Calculations on GaZr3N (Cmcm, orthorhombic) with r2SCAN yield a shear elastic modulus of 97 GPa and a Young's modulus E of 240 GPa.
With r2SCAN, we obtain for Y6SbS4 (Cmcm, orthorhombic) a shear elastic modulus of 43 GPa and a Young's modulus E of 110 GPa.
Calculations on Ca2BaI6 (P-31m, trigonal) with r²SCAN+rVV10 yield a shear elastic modulus of 6 GPa and a Young's modulus E of 17 GPa.
Calculations on Na3NiF6 (P21/c) with r²SCAN+rVV10 yield a shear elastic modulus of 28 GPa and a Young's modulus E of 71 GPa.
Calculations on AlBeH5 (P21, monoclinic) with r2SCAN yield a shear elastic modulus of 31 GPa and a Young's modulus E of 70 GPa.
With r²SCAN+rVV10, we obtain for Mg2GaPN4 (Pmn21) a shear elastic modulus of 89 GPa and a Young's modulus E of 229 GPa.
With PBEsol, we obtain for Ta8Ti7SrC16 (P-1, triclinic) a shear elastic modulus of 199 GPa and a Young's modulus E of 483 GPa.
In the lab, InAs (F-43m) shows a shear modulus of 28 GPa and a Young's modulus of 76 GPa (polycrystal). With r2SCAN, we obtain for NaCl-type indium monoarsenide a shear elastic modulus of 33 GPa and a Young's modulus E of 85 GPa.